Calculated properties

transition-state theory on HSE06-D3(BJ)//r2SCAN+rVV10 predicts that the reaction AsH* → As* + H* (decomposition of an adsorbed fragment; the group's H moves to a surface Ge atom that is two bonds from its site) bridging the two atoms of one dimer (Ge and Ge) on Si(001)-2×1 surface terminated by a top layer of Ge, otherwise free of adsorbates (computational cell spanning 2.36 nm^2) (remark: r2SCAN+rVV10 missed its lab check on barriers; the path was followed in a higher electronic state) has a log10 of the first-order rate constant for barrier crossing in 1/s at 400 °C of 4.9, a log10 of the first-order rate constant for barrier crossing in 1/s at 600 °C of 6.8, a log10 of the first-order rate constant for barrier crossing in 1/s at 800 °C of 8.0 and a log10 of the first-order rate constant for barrier crossing in 1/s at 1000 °C of 8.8.